Crystal; System; Method; Remark; Result
Ti(OiPr)4 adsorbed on hydroxylated rutile SnO2(110), with 4.7 terminal OH and 4.7 bridging OH per nm²; non-dissociative adsorption, θ = 0.58 nm⁻²; RPBE-D3//r²SCAN+rVV10; "not checked against measurements; depends on the slab's thickness; at best metastable, as a reacted form is lower in r2SCAN+rVV10"; adsorption energy (negative if bound) -1.21 eV
SiHCl3 adsorbed on hydroxylated wurtzite ZnO(0001), with 5.6 bridging OH per nm²; coverage 0.92 per nm², intact; HSE06-D3//r²SCAN+rVV10; "not checked against measurements; the slab has an unscreened polarization field; at best metastable, as a reacted form is lower in r2SCAN+rVV10; a bond of the surface opens"; adsorption energy (negative if bound) -1.96 eV
MgCp2 adsorbed on amorphous Al2O3 with 7.2 F per nm²; non-dissociative adsorption, θ = 0.90 nm⁻²; rev-vdW-DF2//r²SCAN+rVV10; "not checked against measurements; partly dissociated, with a bond stretched by over 18%; one small patch, and a learned potential made the glass; the surface is metastable, as it has a lower form; a bond of the surface opens"; adsorption energy (negative if bound) -1.65 eV
W(CO)6 adsorbate on a hydroxylated In2O3(111) surface (bixbyite structure) with a bridging OH coverage of 3.4 per nm²; non-dissociative adsorption, θ = 0.56 nm⁻²; HSE06-D3//r²SCAN+rVV10; "not checked against measurements; a bond of the surface opens"; adsorption energy (negative if bound) -1.13 eV
SiMe3(NMe2) adsorbed on bare Ag(111); coverage 0.87 per nm², intact; rev-vdW-DF2; the same calculation in r2SCAN+rVV10 missed its lab check; adsorption energy (negative if bound) -0.65 eV
O3 adsorbed on Ru(10-15) precovered with 1.2 dmpd per nm²; 1.69 nm² cell, dmpd: 2,4-dimethylpentadienyl; RPBE//rev-vdW-DF2; "the same calculation in rev-vdW-DF2 missed its lab check on clean surfaces; an adsorbed state may be short-lived; it may split as it lands"; adsorption energy (negative if bound) -3.35 eV
CH3(ads) on PhEt/Mo(321) (PhEt coverage 1.2 nm⁻²); 1.67 nm² cell, PhEt: ethylbenzene; RPBE//rev-vdW-DF2; the same calculation in rev-vdW-DF2 missed its lab check on clean surfaces; adsorption energy (negative if bound) -2.31 eV
NH2 on fluorinated h-La2O3(0001) (15.0 F/nm²); non-dissociative adsorption, θ = 0.83 nm⁻²; RPBE-D3//r²SCAN+rVV10; "not checked against measurements; one of several forms of this termination; the surface is metastable, as it has a lower form"; adsorption energy (negative if bound) -0.59 eV
H2O2/monoclinic HfO2(001) adsorption system, bare surface; non-dissociative adsorption, θ = 0.95 nm⁻²; RPBE-D3//r²SCAN+rVV10; "the surface is metastable, as it has a lower form; at best metastable, as a reacted form is lower in r2SCAN+rVV10; a bond of the surface opens"; adsorption energy (negative if bound) -1.25 eV
O2 adsorbed on Ge(111), with one Cl on each top Ge atom; coverage 0.80 per nm², intact; RPBE-D3//r²SCAN+rVV10; not checked against measurements; adsorption energy (negative if bound) -0.07 eV
Si3H8 adsorbed on Si-terminated IrSi(011) (axes b < a < c) precovered with 4.4 PF3 per nm²; lateral cell area: 1.57 nm²; RPBE//rev-vdW-DF2; the same calculation in rev-vdW-DF2 missed its lab check on clean surfaces; adsorption energy (negative if bound) 0.20 eV
TiI4 on Al-terminated Al3Ti(110) with 7.1 preadsorbed CH3 per nm²; lateral cell area: 1.4 nm²; RPBE//rev-vdW-DF2; "the same calculation in rev-vdW-DF2 missed its lab check on clean surfaces; the layer has a lower arrangement that the search missed; the search may have missed a lower arrangement of the layer; the layer is metastable"; adsorption energy (negative if bound) 0.22 eV
AlCl3 adsorbed on Al/Co-terminated CoAl(110) precovered with 17.6 Co per nm²; 0.91 nm² cell; r²SCAN+rVV10//rev-vdW-DF2; "the same calculation in rev-vdW-DF2 missed its lab check on clean surfaces; the energy of spin polarization is rev-vdW-DF2's; an adsorbed state may be short-lived; it may split as it lands; the slab's lower magnetic state isn't used"; adsorption energy (negative if bound) -2.77 eV
ZrCl4 adsorbed on β-Si3N4(0001) bearing 6.0 Si–H bonds and 6.0 NH groups per nm²; non-dissociative adsorption, θ = 0.67 nm⁻²; rev-vdW-DF2//r²SCAN+rVV10; not checked against measurements; adsorption energy (negative if bound) -0.58 eV
SiH3N(C(CH3)(NCH(CH3)2))(CH(CH3)2)(ads) on CoSi2(110) with Co/Si surface termination; -; r²SCAN+rVV10//rev-vdW-DF2; "the same calculation in rev-vdW-DF2 missed its lab check; a lower, chelated state may have been missed; some starts fell apart, so it may be short-lived"; adsorption energy (negative if bound) -0.99 eV
CHCCHO adsorbed on Rh(100); -; RPBE//rev-vdW-DF2; the same calculation in rev-vdW-DF2 missed its lab check; "adsorption energy (negative if bound) -2.69 eV; formation energy (against CH4(g), H2O(g) and H2(g)) 4.39 eV"
octafluorocyclobutane adsorbed on bare InP(110); non-dissociative adsorption, θ = 0.68 nm⁻²; RPBE-D3//r²SCAN+rVV10; the same calculation in r2SCAN+rVV10 missed its lab check; adsorption energy (negative if bound) -0.19 eV
SiH2I2/Si-terminated TaSi2(10-12) with an Cl precoverage of 9.2 nm⁻²; lateral cell area: 1.53 nm²; RPBE//rev-vdW-DF2; "the same calculation in rev-vdW-DF2 missed its lab check on clean surfaces; the surface itself rearranges; the layer rearranges into a lower form than its reference; it may split as it lands; may include a further rebuilding of the surface; the layer is metastable"; adsorption energy (negative if bound) 0.18 eV
RuCp2 adsorbed on GaN(0001), with H on three in four of the top Ga atoms; non-dissociative adsorption, θ = 0.95 nm⁻²; rev-vdW-DF2//r²SCAN+rVV10; "not checked against measurements; the slab has an unscreened polarization field; a bond of the surface opens"; adsorption energy (negative if bound) -0.71 eV
CH3C(CH2)NH2 adsorbed on Al/Cu-terminated η2-CuAl(001) (axes b < c < a); -; RPBE//rev-vdW-DF2; the same calculation in rev-vdW-DF2 missed its lab check; "adsorption energy (negative if bound) -1.01 eV; formation energy (against CH4(g), NH3(g) and H2(g)) 2.64 eV"
CH3OH on the Ir(211) surface at a hexafluoroacetylacetonate precoverage of 1.6 nm⁻²; 1.82 nm² cell, hfac: hexafluoroacetylacetonate; rev-vdW-DF2; this method missed its lab check on clean surfaces; adsorption energy (negative if bound) -1.54 eV
Al(N(CH3)2)3 adsorbed on Al-terminated RuAl(100) precovered with 1.9 (EtCp) per nm²; lateral cell area: 1.61 nm²; RPBE//rev-vdW-DF2; "the same calculation in rev-vdW-DF2 missed its lab check on clean surfaces; the layer rearranges into a higher form than its reference, and a lower one may exist; the layer has a lower arrangement that the search missed; the search may have missed a lower arrangement of the layer"; "adsorption energy (negative if bound) 0.86 eV; change in adsorption energy from the clean surface (positive if weaker) 2.01 eV"
CO* on Si-terminated PtSi(011) (b < a < c) at a preadsorbed Cl coverage of 5.1 nm⁻²; lateral cell area: 1.58 nm²; rev-vdW-DF2; this method missed its lab check on clean surfaces; "adsorption energy (negative if bound) -0.49 eV; change in adsorption energy from the clean surface (positive if weaker) 0.15 eV"
adsorbed SiH3N(CH3)2 on NiSi(111) (mixed Ni/Si termination, Ni precoverage 7.8 nm⁻²); lateral cell area: 1.16 nm²; optB88-vdW//rev-vdW-DF2; "the same calculation in rev-vdW-DF2 missed its lab check on clean surfaces; an adsorbed state may be short-lived; it may split as it lands"; adsorption energy (negative if bound) -2.25 eV